Relaxed structures from a DFT study of these cases:
- an N vacancy with added 2 F near the interface of SiO2 on GaN(1-100)
- an N vacancy near the interface of SiO2 on GaN(1-100)

They can include metastable forms and reference structures, such as a clean host or a free molecule. Learned potentials proposed many of the starting structures, and made any amorphous part.

A periodic cell (F2Ga80H4N79O70Si35, charge +1), relaxed in r2SCAN:
270
Lattice="12.7344 0 0 0 10.3688 0 -0.7418 0.9081 25.2844" pbc="T T T"
N 10.867 4.676 0.425
Ga 10.901 2.705 0.581
N 4.543 4.85 0.569
Ga 10.922 7.909 0.625
Ga 1.383 8.029 0.641
N 10.85 9.864 0.632
N 1.469 10.015 0.602
Ga 1.396 2.781 0.66
N 7.678 4.607 0.681
N 1.378 4.735 0.656
Ga 7.737 8.017 0.663
Ga 4.583 2.892 0.771
Ga 4.542 8.072 0.801
N 4.617 10.023 0.812
Ga 7.729 2.698 0.928
N 7.696 9.991 0.878
Ga 12.517 0.224 1.478
Ga 9.312 5.353 1.531
Ga 12.466 5.408 1.46
N 12.51 2.174 1.564
Ga 6.142 5.431 1.616
Ga 2.955 5.473 1.571
N 9.331 7.301 1.613
N 12.527 7.359 1.591
Ga 9.346 0.2 1.702
Ga 2.987 0.286 1.682
N 9.4 2.144 1.714
N 2.978 2.236 1.667
N 2.921 7.414 1.679
N 6.157 7.375 1.661
Ga 6.147 0.271 1.813
N 6.103 2.209 1.809
N 12.507 4.778 3.345
Ga 12.516 2.817 3.399
N 2.974 4.81 3.421
N 9.347 4.77 3.409
Ga 9.353 7.966 3.442
Ga 12.526 8.002 3.413
N 12.533 9.966 3.365
Ga 9.377 2.818 3.504
Ga 2.971 2.856 3.484
N 6.149 4.806 3.47
Ga 2.947 8.025 3.496
Ga 6.165 8.002 3.493
N 9.357 9.924 3.511
N 2.975 9.983 3.492
Ga 6.152 2.857 3.581
N 6.157 9.951 3.59
Ga 1.356 5.428 4.323
Ga 10.947 5.416 4.33
Ga 7.777 0.231 4.428
Ga 10.969 0.222 4.359
Ga 1.359 0.251 4.351
Ga 4.552 0.253 4.437
N 1.363 2.206 4.372
N 4.544 2.206 4.445
N 7.778 2.19 4.434
N 10.967 2.179 4.404
Ga 4.551 5.445 4.381
Ga 7.767 5.422 4.367
N 1.357 7.379 4.402
N 4.553 7.39 4.408
N 7.764 7.366 4.4
N 10.956 7.365 4.38
Ga 1.378 2.843 6.202
Ga 10.958 2.836 6.221
N 1.378 4.798 6.189
N 4.576 4.802 6.231
N 7.777 4.791 6.222
N 10.955 4.791 6.196
Ga 1.385 8.024 6.225
Ga 4.574 8.026 6.236
Ga 7.768 8.017 6.223
Ga 10.967 8.014 6.209
N 1.385 9.98 6.202
N 10.966 9.968 6.212
Ga 4.572 2.85 6.254
Ga 7.782 2.838 6.251
N 4.57 9.976 6.26
N 7.775 9.968 6.259
N 2.968 2.207 7.138
Ga -0.2 5.436 7.136
Ga 2.969 5.438 7.122
Ga 6.183 5.436 7.134
Ga 9.374 5.426 7.137
N 9.371 7.377 7.126
Ga -0.19 10.616 7.132
Ga 2.971 10.623 7.131
Ga 6.173 10.618 7.145
Ga 9.376 10.619 7.131
N -0.198 2.203 7.157
N 6.181 2.205 7.158
N 9.374 2.204 7.178
N -0.184 7.387 7.189
N 2.979 7.389 7.164
N 6.17 7.387 7.159
Ga 9.37 8.033 8.929
Ga -0.195 2.858 8.973
Ga 2.995 2.853 8.951
Ga 6.198 2.853 8.978
Ga 9.369 2.852 9.01
N -0.195 4.814 9.003
N 2.98 4.808 8.974
N 6.201 4.807 8.986
N 9.387 4.8 9
Ga -0.156 8.032 9.022
Ga 3.015 8.04 8.987
Ga 6.181 8.031 8.988
N -0.18 9.981 8.979
N 2.992 9.986 8.967
N 6.18 9.98 8.978
N 9.375 9.989 8.973
N 1.402 2.201 9.859
N 4.596 2.203 9.86
Ga 7.798 5.424 9.923
Ga 1.4 5.459 9.91
Ga 4.59 5.453 9.864
N 7.799 7.38 9.871
N 10.949 7.381 9.891
Ga 1.414 10.611 9.887
Ga 4.583 10.614 9.885
Ga 7.769 10.638 9.87
Ga 10.966 10.649 9.866
N 7.775 2.224 9.951
N 10.964 2.231 9.953
Ga 10.957 5.425 9.959
N 1.468 7.409 10.003
N 4.586 7.405 9.96
Ga 1.431 2.845 11.647
Ga 10.818 8.102 11.632
Ga 4.603 2.863 11.655
N 4.597 4.823 11.678
Ga 7.805 8.05 11.659
N 1.442 9.958 11.719
N 4.571 9.977 11.71
N 7.763 9.993 11.684
N 10.953 9.993 11.69
Ga 10.986 2.833 11.803
Ga 7.758 2.856 11.801
N 1.394 4.839 11.753
N 7.829 4.799 11.787
Ga 4.642 8.044 11.811
Ga 1.647 8.079 11.833
N 10.952 4.815 11.857
F -0.183 7.269 12.203
N 3.011 2.239 12.535
N -0.104 2.083 12.629
Ga 6.188 5.393 12.648
N 6.288 7.349 12.612
Ga -0.171 10.477 12.647
Ga 9.344 10.614 12.619
N 6.142 2.163 12.71
N 9.375 2.173 12.671
Ga 3.037 5.423 12.671
N 9.389 7.438 12.704
Ga 3.018 10.635 12.717
Ga 6.166 10.572 12.658
Ga -0.16 5.193 12.825
Ga 9.353 5.446 12.841
N 3.112 7.401 13.059
H 9.382 2.452 13.657
O -0.209 9.287 14.039
Si 2.979 2.873 14.183
O 6.049 4.436 14.182
O 2.923 4.46 14.174
O 6.085 9.56 14.178
O 9.274 9.788 14.213
H 2.905 10.242 14.18
Si 0.123 2.617 14.291
Si 5.844 2.86 14.323
O -0.227 4.179 14.317
Si 6.365 7.989 14.261
Si 9.254 8.193 14.328
F 0.069 6.768 14.533
O 9.273 5.165 14.634
O 1.62 2.267 14.82
O 4.365 2.371 14.826
O 5.177 7.081 14.902
Si 3.614 7.544 14.895
O 7.823 7.661 14.905
O 11.858 1.667 15.12
Si 12.12 8.157 15.071
O 10.558 7.744 15.162
O 6.805 2.184 15.394
O 2.693 6.539 15.757
O 3.752 8.932 15.751
O 10.143 3.263 16.126
Si 9.286 4.634 16.156
Si 11.268 2.212 16.526
O -0.038 8.399 16.526
O 7.856 4.13 16.713
Si 7.229 2.655 16.888
O 10.697 0.949 17.334
O 8.107 1.369 17.273
O -0.303 2.962 17.345
O 9.828 5.635 17.309
Si 2.583 6.367 17.389
Si 3.698 9.132 17.385
O 2.453 10.162 17.52
O 1.028 6.416 17.842
O 6.113 2.863 18.017
O 3.277 5.032 17.974
Si 0.037 7.693 17.989
O 3.341 7.666 17.976
Si 9.328 0.952 18.203
O 4.966 9.586 18.306
O 11.351 7.275 18.553
Si 10.039 6.368 18.74
Si 0.243 2.632 18.834
O 9.153 9.845 18.755
Si 1.513 10.153 18.84
O 0.59 1.07 18.9
O 0.614 8.825 18.957
O 1.499 3.541 19.118
O 8.792 7.321 19.135
O 9.405 2.12 19.322
Si 2.988 4.062 19.261
O 3.987 2.806 19.352
Si 5.576 2.557 19.507
Si 8.577 8.775 19.809
Si 5.611 9.836 19.816
O 5.924 1.047 19.921
O 11.86 2.964 19.929
O 10.316 5.402 20.015
O 6.995 9.019 20.002
O 2.537 10.075 20.06
Si 10.514 2.295 20.495
O 6.205 3.499 20.672
O 3.081 4.838 20.662
O 3.218 7.396 20.72
O 10.87 0.798 20.953
O 5.423 5.959 21.143
Si 3.108 8.971 21.085
O 4.677 9.428 21.096
O 8.067 5.275 21.236
O 9.448 8.944 21.184
Si 9.644 4.928 21.414
Si 3.812 6.061 21.386
Si 6.54 4.832 21.52
O 9.887 3.327 21.565
O 12.049 8.886 21.817
Si 10.698 9.798 21.797
O 2.026 8.978 22.266
O 10.306 5.625 22.752
Si 0.541 9.193 22.858
O 3.437 5.964 22.978
O 6.471 4.695 23.145
O 0.301 10.793 23.143
O 10.5 10.349 23.301
O 2.631 0.874 23.816
O 8.211 11.049 23.798
O 8.228 6.514 23.904
O 5.431 11.095 23.875
Si 9.832 6.401 24.105
O 5.602 6.876 24.14
Si 6.823 5.841 24.23
O 0.469 8.346 24.225
Si 9.751 1.005 24.266
Si 1.094 1.252 24.252
Si 4.002 6.677 24.308
O 10.379 7.873 24.348
O 10.127 2.563 24.358
O 0.778 2.815 24.351
H 7.095 8.722 24.444
Si 6.868 1.19 24.52
Si 4.025 1.307 24.481
O 4.057 2.903 24.518
O 3.445 8.154 24.511
O 6.988 2.765 24.634
H 0.661 6 24.979

A periodic cell (F2Ga80H4N79O70Si35, charge -1), relaxed in r2SCAN:
270
Lattice="12.7344 0 0 0 10.3688 0 -0.7418 0.9081 25.2844" pbc="T T T"
N 10.858 4.709 0.396
Ga 10.887 2.739 0.569
Ga 1.386 2.807 0.646
N 1.372 4.761 0.641
N 4.545 4.878 0.605
Ga 10.909 7.938 0.605
Ga 7.718 8.041 0.64
Ga 1.37 8.055 0.641
N 10.836 9.896 0.613
N 1.46 10.04 0.586
N 7.672 4.635 0.679
Ga 4.575 2.917 0.771
Ga 4.531 8.104 0.806
N 4.608 10.052 0.796
Ga 7.716 2.724 0.912
N 7.683 10.014 0.857
Ga 12.456 5.434 1.446
Ga 12.504 0.25 1.467
N 12.497 2.2 1.54
Ga 9.304 5.381 1.52
N 2.965 2.26 1.649
Ga 2.941 5.498 1.58
Ga 6.141 5.458 1.636
N 9.312 7.327 1.575
N 6.148 7.401 1.645
N 12.509 7.384 1.567
Ga 9.329 0.228 1.686
Ga 2.977 0.312 1.673
N 9.385 2.172 1.693
N 2.908 7.439 1.667
Ga 6.138 0.296 1.802
N 6.095 2.233 1.794
N 12.484 4.798 3.318
N 12.512 9.986 3.339
Ga 12.496 2.838 3.385
N 2.954 4.827 3.41
N 9.319 4.789 3.383
Ga 9.318 7.987 3.412
Ga 12.502 8.021 3.397
Ga 9.35 2.839 3.49
Ga 2.952 2.874 3.476
N 6.131 4.821 3.464
Ga 2.931 8.045 3.489
Ga 6.146 8.024 3.483
N 9.327 9.945 3.482
N 2.959 10.002 3.47
Ga 6.133 2.874 3.575
N 6.136 9.971 3.567
Ga 10.939 0.242 4.335
Ga 1.341 0.266 4.337
N 1.343 2.221 4.341
Ga 1.333 5.445 4.313
Ga 10.918 5.433 4.31
N 10.916 7.38 4.32
Ga 7.751 0.248 4.422
Ga 4.534 0.269 4.431
N 4.525 2.222 4.423
N 7.755 2.205 4.415
N 10.942 2.196 4.368
Ga 7.744 5.439 4.367
Ga 4.532 5.461 4.382
N 1.336 7.395 4.362
N 4.539 7.405 4.38
N 7.74 7.383 4.374
Ga 7.742 2.846 6.247
Ga 10.918 2.846 6.199
Ga 1.355 2.853 6.187
Ga 4.546 2.856 6.249
N 1.351 4.806 6.157
N 4.552 4.806 6.208
N 7.735 4.797 6.2
N 10.907 4.796 6.154
Ga 1.36 8.028 6.201
Ga 4.557 8.033 6.224
Ga 7.724 8.025 6.215
Ga 10.906 8.025 6.153
N 1.365 9.987 6.168
N 4.551 9.983 6.235
N 7.736 9.977 6.237
N 10.921 9.98 6.165
Ga 12.51 0.258 7.083
N 2.943 2.207 7.107
N 6.148 2.207 7.148
N 9.336 2.207 7.147
N 12.502 2.209 7.099
Ga 2.945 5.445 7.113
Ga 6.146 5.44 7.148
Ga 9.33 5.43 7.121
Ga 12.493 5.442 7.097
N 2.965 7.393 7.105
N 6.142 7.392 7.149
N 9.326 7.381 7.086
N 12.481 7.387 7.056
Ga 2.952 10.622 7.126
Ga 9.338 10.622 7.115
Ga 6.14 10.618 7.159
Ga 2.97 2.849 8.94
Ga -0.234 2.854 8.93
N -0.25 4.797 8.933
N 2.96 4.799 8.937
Ga -0.232 8.037 8.887
Ga 9.308 8.026 8.907
N -0.225 9.989 8.895
N 2.98 9.975 8.939
N 9.329 9.983 8.938
Ga 6.148 2.846 8.992
Ga 9.315 2.846 8.994
N 6.155 4.798 8.979
N 9.322 4.793 8.963
Ga 2.992 8.018 8.964
Ga 6.129 8.018 9.019
N 6.149 9.973 8.977
N 1.333 7.39 9.717
N 1.36 2.198 9.791
Ga 1.357 5.471 9.848
N 10.904 7.367 9.791
Ga 1.376 10.607 9.831
Ga 10.94 10.635 9.816
N 4.556 2.178 9.862
N 7.731 2.215 9.945
N 10.919 2.214 9.886
Ga 7.745 5.412 9.935
Ga 10.911 5.415 9.899
Ga 4.54 5.458 9.9
N 7.761 7.37 9.873
Ga 4.55 10.575 9.93
Ga 7.735 10.626 9.879
N 4.562 7.401 9.98
Ga 10.823 8.07 11.54
Ga 1.394 2.847 11.591
Ga 1.777 7.99 11.588
N 1.406 9.95 11.612
N 10.953 9.964 11.619
Ga 10.939 2.82 11.733
Ga 4.539 2.866 11.667
N 1.372 4.821 11.663
N 4.548 4.812 11.695
Ga 7.787 8.028 11.683
N 7.76 9.979 11.685
Ga 7.696 2.845 11.816
N 7.772 4.785 11.794
N 10.891 4.782 11.768
N 4.569 9.942 11.756
Ga 4.527 7.987 12.011
F -0.357 7.179 12.238
N 2.942 2.19 12.498
N -0.17 2.087 12.559
N 9.34 2.15 12.624
N 9.423 7.409 12.632
Ga -0.157 10.458 12.566
Ga 9.363 10.591 12.576
N 6.09 2.144 12.737
Ga -0.185 5.205 12.675
Ga 6.12 5.416 12.688
Ga 2.981 5.585 12.745
N 6.362 7.345 12.733
Ga 6.154 10.535 12.696
Ga 2.946 10.564 12.694
Ga 9.331 5.425 12.803
N 3.677 7.171 13.545
H 9.388 2.434 13.605
Si 2.847 2.859 14.124
O 2.704 4.429 14.11
O -0.111 9.454 14.083
Si 0.016 2.666 14.2
O -0.302 4.242 14.209
O 5.974 4.423 14.21
Si 9.486 8.169 14.243
O 6.301 9.57 14.241
O 9.528 9.765 14.165
H 2.864 10.17 14.165
Si 5.734 2.852 14.335
Si 6.608 7.997 14.38
F 0.522 6.931 14.514
O 9.283 5.005 14.592
O 1.484 2.233 14.755
O 4.235 2.397 14.805
O 10.839 7.614 14.934
O 8.114 7.687 14.935
O 11.672 1.811 15.047
Si -0.372 8.188 14.985
Si 4.066 7.334 15.18
O 5.684 7.149 15.387
O 6.625 2.157 15.464
O 3.909 8.815 15.915
O 3.211 6.287 16.08
Si 9.253 4.658 16.163
O 10.255 3.43 16.464
O 0.027 8.41 16.516
Si 11.323 2.264 16.552
O 7.827 4.09 16.681
Si 7.198 2.626 16.891
O 8.179 1.382 17.168
O 9.651 5.798 17.249
O -0.077 2.816 17.272
O 10.759 1.004 17.39
Si 3.768 9.127 17.487
Si 2.765 6.348 17.621
O 2.513 10.168 17.57
O 1.15 6.4 17.831
Si 0.116 7.651 17.938
O 6.189 2.761 18.137
Si 9.342 0.984 18.172
O 3.361 7.73 18.215
O 3.41 5.083 18.386
O 5.029 9.627 18.401
O 11.43 7.178 18.476
Si 10.041 6.406 18.688
O 9.131 9.886 18.741
Si 0.307 2.566 18.819
Si 1.551 10.096 18.87
O 0.64 1.017 19.039
O 0.628 8.782 18.955
O 1.539 3.482 19.197
O 8.857 7.385 19.177
O 9.335 2.112 19.341
O 4.028 2.719 19.487
Si 3.017 3.968 19.484
Si 5.622 2.484 19.616
O 11.816 2.981 19.77
Si 8.608 8.828 19.829
Si 5.633 9.788 19.919
O 10.288 5.408 19.956
O 5.938 0.994 20.118
O 7.031 8.997 20.091
O 2.576 9.965 20.09
Si 10.509 2.329 20.437
O 6.25 3.456 20.755
O 3.129 7.25 20.819
O 10.922 0.859 20.939
O 3.044 4.628 20.951
Si 3.106 8.848 21.114
O 4.686 9.262 21.148
O 8.054 5.297 21.231
O 5.367 5.889 21.188
O 9.479 9.026 21.194
Si 9.639 4.964 21.372
O 9.926 3.37 21.528
Si 3.765 5.946 21.505
Si 6.543 4.821 21.553
O 12.062 8.919 21.809
Si 10.735 9.866 21.788
O 2.033 8.945 22.303
O 10.29 5.675 22.713
Si 0.549 9.201 22.862
O 3.413 5.918 23.096
O 0.319 10.806 23.127
O 6.496 4.715 23.177
O 10.523 10.415 23.29
O 2.63 0.911 23.8
O 8.207 11.069 23.779
O 8.218 6.564 23.896
O 5.422 11.125 23.853
Si 9.824 6.44 24.079
O 5.595 6.903 24.14
Si 1.091 1.276 24.241
Si 6.823 5.881 24.241
O 0.444 8.362 24.229
Si 9.742 1.044 24.253
O 10.102 2.605 24.339
O 0.764 2.838 24.332
O 10.369 7.913 24.319
Si 4.002 6.7 24.363
H 7.056 8.769 24.415
Si 6.861 1.208 24.503
Si 4.022 1.339 24.47
O 4.056 2.935 24.51
O 3.444 8.179 24.518
O 6.985 2.781 24.622
H 0.662 6.032 24.968

A periodic cell (F2Ga80H4N79O70Si35, net moment 1 μB), relaxed in r2SCAN:
270
Lattice="12.7344 0 0 0 10.3688 0 -0.7418 0.9081 25.2844" pbc="T T T"
N 10.864 4.695 0.408
Ga 10.893 2.725 0.575
N 1.375 4.748 0.647
N 4.545 4.864 0.587
Ga 10.915 7.925 0.614
Ga 1.377 8.041 0.639
N 10.844 9.882 0.618
N 1.465 10.027 0.593
Ga 1.391 2.794 0.65
N 7.677 4.62 0.68
Ga 7.728 8.029 0.65
Ga 4.579 2.904 0.769
Ga 4.537 8.088 0.804
N 4.613 10.037 0.803
Ga 7.722 2.71 0.917
N 7.689 10.002 0.866
Ga 12.511 0.237 1.47
N 12.504 2.187 1.55
Ga 9.309 5.367 1.524
Ga 12.461 5.421 1.451
Ga 6.143 5.444 1.625
Ga 2.949 5.485 1.574
N 9.321 7.314 1.593
N 12.518 7.372 1.577
Ga 9.338 0.214 1.691
Ga 2.982 0.298 1.676
N 2.971 2.247 1.656
N 9.392 2.158 1.702
N 2.914 7.426 1.672
N 6.152 7.387 1.653
Ga 6.143 0.283 1.806
N 6.099 2.22 1.799
N 12.494 4.787 3.329
N 12.521 9.975 3.349
Ga 12.505 2.827 3.389
N 2.963 4.817 3.414
N 9.33 4.778 3.395
Ga 9.332 7.976 3.426
Ga 12.513 8.01 3.403
Ga 9.361 2.828 3.495
Ga 2.96 2.864 3.478
N 6.138 4.812 3.465
Ga 2.937 8.034 3.491
Ga 6.153 8.011 3.488
N 9.339 9.933 3.494
N 2.966 9.991 3.48
Ga 6.141 2.864 3.576
N 6.144 9.96 3.577
Ga 10.951 0.231 4.343
Ga 1.349 0.257 4.342
Ga 1.343 5.436 4.316
Ga 10.931 5.423 4.316
N 10.933 7.371 4.346
Ga 7.761 0.237 4.423
Ga 4.541 0.26 4.432
N 1.351 2.212 4.354
N 4.533 2.212 4.432
N 7.764 2.196 4.422
N 10.953 2.186 4.382
Ga 7.753 5.429 4.365
Ga 4.54 5.452 4.38
N 1.345 7.386 4.381
N 4.543 7.396 4.395
N 7.747 7.373 4.388
Ga 1.365 2.846 6.191
Ga 7.757 2.839 6.246
Ga 10.934 2.838 6.206
Ga 4.556 2.851 6.249
N 1.363 4.8 6.17
N 4.561 4.802 6.217
N 7.75 4.792 6.208
N 10.926 4.791 6.171
Ga 1.37 8.024 6.212
Ga 4.559 8.027 6.232
Ga 7.737 8.018 6.219
Ga 10.931 8.017 6.176
N 1.373 9.982 6.183
N 4.557 9.977 6.246
N 7.749 9.969 6.246
N 10.939 9.972 6.185
N 2.953 2.205 7.12
N 12.516 2.204 7.122
Ga 2.955 5.44 7.116
Ga 6.159 5.435 7.142
Ga 9.347 5.425 7.123
Ga 12.51 5.435 7.111
N 2.968 7.39 7.141
N 9.341 7.375 7.1
N 12.509 7.384 7.114
Ga 2.959 10.62 7.127
Ga 9.352 10.617 7.118
Ga 12.524 10.62 7.102
N 6.161 2.203 7.152
N 9.351 2.202 7.156
N 6.147 7.386 7.162
Ga 6.152 10.614 7.152
Ga 2.98 2.848 8.942
Ga -0.219 2.852 8.945
Ga -0.206 8.033 8.942
Ga 9.327 8.024 8.91
N -0.207 9.983 8.93
Ga 6.168 2.846 8.984
Ga 9.336 2.844 8.995
N -0.225 4.801 8.963
N 2.969 4.801 8.952
N 6.171 4.8 8.984
N 9.347 4.791 8.974
Ga 2.993 8.029 8.986
Ga 6.141 8.02 9.012
N 2.984 9.978 8.953
N 6.158 9.97 8.978
N 9.345 9.98 8.95
N 1.377 2.198 9.818
N 1.376 7.399 9.849
N 10.915 7.37 9.829
Ga 10.947 10.636 9.833
N 4.572 2.186 9.86
N 7.748 2.213 9.944
N 10.936 2.216 9.907
Ga 4.56 5.449 9.889
Ga 7.768 5.412 9.928
Ga 10.927 5.415 9.918
Ga 1.377 5.462 9.871
N 7.77 7.369 9.872
Ga 1.391 10.607 9.851
Ga 4.564 10.591 9.911
Ga 7.748 10.626 9.873
N 4.558 7.401 10
Ga 1.416 2.844 11.612
Ga 10.796 8.084 11.572
N 10.951 9.974 11.647
Ga 4.568 2.856 11.662
N 1.402 4.831 11.701
N 4.575 4.807 11.691
Ga 1.617 8.029 11.734
Ga 7.797 8.031 11.672
N 1.421 9.956 11.657
N 4.575 9.951 11.735
N 7.762 9.979 11.683
Ga 7.725 2.84 11.805
Ga 10.956 2.82 11.752
N 7.804 4.78 11.789
N 10.918 4.784 11.793
Ga 4.635 8.01 11.924
F 12.365 7.189 12.264
N 2.973 2.2 12.511
N -0.144 2.093 12.58
N 9.355 2.153 12.64
Ga -0.168 10.478 12.6
Ga 9.355 10.595 12.597
N 6.113 2.146 12.723
Ga -0.17 5.197 12.716
Ga 6.165 5.386 12.667
Ga 3.022 5.494 12.725
N 6.341 7.33 12.688
N 9.397 7.413 12.661
Ga 6.163 10.549 12.679
Ga 2.982 10.582 12.707
Ga 9.351 5.425 12.817
N 3.45 7.305 13.316
H 9.387 2.439 13.622
O 2.811 4.423 14.149
O -0.154 9.413 14.072
Si 0.054 2.657 14.23
Si 2.902 2.844 14.15
O -0.253 4.234 14.244
O 5.992 4.418 14.196
O 6.219 9.554 14.21
O 9.42 9.764 14.189
H 2.88 10.203 14.176
Si 5.777 2.843 14.33
Si 6.515 7.982 14.337
Si 9.393 8.168 14.28
O 9.31 5.048 14.604
F 0.391 6.912 14.573
O 1.531 2.236 14.771
O 4.289 2.36 14.812
O 7.998 7.662 14.934
Si 3.863 7.453 15.031
O 10.737 7.653 15.009
Si 12.268 8.201 15.035
O 11.718 1.781 15.06
O 5.459 7.109 15.185
O 6.706 2.16 15.428
O 3.845 8.896 15.83
O 2.96 6.431 15.902
Si 9.286 4.668 16.17
O 10.266 3.412 16.412
O -0.044 8.474 16.546
Si 11.34 2.259 16.557
O 7.855 4.106 16.67
Si 7.239 2.635 16.875
O 8.202 1.384 17.169
O -0.07 2.845 17.265
O 9.702 5.784 17.27
O 10.778 1.01 17.403
Si 3.737 9.148 17.435
Si 2.662 6.382 17.494
O 2.486 10.185 17.548
O 1.069 6.444 17.811
Si 0.062 7.711 17.97
O 6.198 2.792 18.085
O 3.341 7.72 18.098
Si 9.357 0.967 18.179
O 3.325 5.077 18.17
O 5.003 9.617 18.357
O 11.381 7.26 18.532
Si 10.03 6.414 18.72
O 9.158 9.85 18.702
Si 0.301 2.605 18.82
Si 1.551 10.135 18.871
O 0.652 1.061 19.035
O 0.629 8.822 18.975
O 1.509 3.544 19.212
O 8.81 7.361 19.187
O 9.326 2.075 19.362
O 4.013 2.775 19.367
Si 3.009 4.031 19.369
Si 5.599 2.529 19.555
O 11.79 2.991 19.75
Si 8.6 8.826 19.812
Si 5.619 9.822 19.875
O 5.901 1.033 20.045
O 10.304 5.415 19.976
O 7.026 9.049 20.045
O 2.595 10.013 20.073
Si 10.511 2.314 20.445
O 6.21 3.497 20.707
O 3.115 4.722 20.814
O 3.175 7.314 20.767
O 10.95 0.85 20.94
Si 3.121 8.9 21.104
O 4.699 9.323 21.134
O 8.072 5.276 21.237
O 5.421 5.956 21.175
O 9.476 9.03 21.174
Si 9.655 4.95 21.387
Si 3.812 6.009 21.449
O 9.936 3.355 21.537
Si 6.549 4.835 21.537
O 12.061 8.904 21.812
Si 10.738 9.855 21.783
O 2.035 8.959 22.281
O 10.306 5.657 22.729
Si 0.552 9.193 22.859
O 3.436 5.942 23.038
O 0.316 10.796 23.135
O 6.485 4.706 23.162
O 10.517 10.4 23.285
O 2.632 0.892 23.807
O 8.21 11.058 23.788
O 8.226 6.538 23.898
O 5.427 11.109 23.863
Si 9.832 6.424 24.089
O 5.603 6.893 24.147
Si 1.095 1.263 24.245
Si 6.826 5.862 24.236
O 0.462 8.35 24.226
Si 9.747 1.029 24.256
O 10.109 2.59 24.347
O 0.771 2.825 24.339
Si 4.006 6.689 24.338
O 10.374 7.899 24.331
H 7.078 8.747 24.428
Si 6.865 1.198 24.51
Si 4.025 1.323 24.474
O 4.058 2.919 24.512
O 3.447 8.167 24.515
O 6.986 2.772 24.626
H 0.662 6.016 24.972
